First-principles data

DFT (r2SCAN) predicts that the (010) facet of TaPd2 (Immm) (5.8 Å thick film) has a work function of 4.37 eV.
SG4 predicts that the (10-10) facet of Mg3Y2Cu (P63/mmc) (5.1 Å thick film) has a work function of 3.18 eV.
DFT-PBEsol gives the (11-20) surface of SrNiCu2 (R-3m) (8.2 Å film) a work function of 3.56 eV.
optPBE-vdW gives the (110) facet of SrLa5In4 (P4/mmm) (11.0 Å thick film) a work function of 3.22 eV.
r²SCAN+SOC gives the (100) facet of CrFe3Ir4 (I4/mmm) (3.7 Å thick film) (remark: doubtful) a work function of 4.97 eV.
DFT (r2SCAN) predicts that the (100) facet of tristrontium diarsenide (Sr3As2) (Immm) (11.4 Å thick film) has a work function of 3.10 eV.
DFT (r2SCAN) gives the (10-10) facet of Sr3PtGa3Ge2 (P-62m) (6.2 Å thick film) a work function of 2.98 eV.
DFT-PBEsol gives the (110) facet of Hf2RhZn (P4/mmm) (9.3 Å thick film) a work function of 4.26 eV.
DFT (r2SCAN) gives the (001) facet of SrZn (Pnma) (15.5 Å thick film) a work function of 2.71 eV.
rev-vdW-DF2 gives the (010) surface of HfPdSi (P21/m) (5.8 Å film) a work function of 4.56 eV.
hybrid DFT (HSE06) gives a slab model of the (100) surface of lanthanum cobalt phosphide oxide (LaCoPO) (~10 Å thick, outermost La replaced by Y) a work function of 4.30 eV.
HSE12s predicts that the (010) surface of Ti3Ge (Cmcm) (9.1 Å film) has a work function of 4.52 eV.
DFT (LDA) gives the (110) facet of ZrTiCoPd (P4mm) (4.2 Å thick film) a work function of 3.55 eV.
SOGGA gives the (101) facet of Sr2BiF2 (I4/mmm) (15.5 Å thick film) (remark: doubtful) a work function of 2.08 eV.
mTASK predicts that the (001) facet of AuAsTe (C2/m) (19.7 Å thick film) has a work function of 4.12 eV.
DFT-PBEsol gives the (110) facet of VMo (Pm-3m) (12.9 Å thick film) a work function of 4.72 eV.
DFT (r2SCAN) gives the (10-11) surface of Pt2CuIn4 (R-3m) (3.7 Å film) a work function of 4.02 eV.
DFT (r2SCAN) predicts that a sheet of SnTiNb2S8 has a work function of 5.89 eV.
DFT (r2SCAN) predicts that the (11-20) facet of MoNi2Si3 (R3m) (7.5 Å thick film) has a work function of 4.70 eV.
HSEsol predicts that the (110) surface of Zr4NbZn5 (P4/mmm) (7.1 Å film) has a work function of 4.22 eV.
HISS predicts that the (110) surface of Ti4Nb4Rh (I4/mmm) (13.6 Å film) has a work function of 4.95 eV.
DFT (r2SCAN) predicts that the (010) surface of Cu2NiO3 (Pmmn) (14.0 Å film) (remark: not the ground state; doubtful) has a work function of 4.78 eV.
r²SCAN+rVV10 predicts that the (0001) surface of Pd3In (P63/mmc) (6.8 Å film) has a work function of 4.87 eV.
DFT-PBEsol gives the (110) facet of TiIrCoSi (F-43m) (4.2 Å thick film) (remark: not the ground state) a work function of 4.27 eV.
DFT (r2SCAN) predicts that the (010) facet of Hf3Rh2PdGaAl2 (Amm2) (18.6 Å thick film) has a work function of 4.22 eV.
r²SCAN+rVV10 gives the (110) facet of IrCo2Al (P4/mmm) (7.4 Å thick film) a work function of 4.73 eV.
DFT-PBEsol predicts that the (100) facet of Au5Cu2 (C2/c) (12.6 Å thick film) has a work function of 4.89 eV.
DFT (r2SCAN) gives a neutral Se vacancy (site 4 of 4) in a sheet of Hf3TiSe8 (36-atom cell) a work function of 4.93 eV.
DFT-PBEsol gives the (11-20) facet of Ru2CoNi2Al3 (R3m) (6.1 Å thick film) a work function of 4.89 eV.
hybrid DFT (HSE06) gives the (100) surface of CaAg2Zn2 (I4/mmm) (8.3 Å film) a work function of 3.62 eV.
r²SCAN+SOC gives the (11-20) facet of AlBiS2 (R-3m) (8.7 Å thick film) a work function of 5.07 eV.
DFT (r2SCAN) predicts that the (10-10) facet of CaCuSn (P-62m) (6.4 Å thick film) has a work function of 2.90 eV.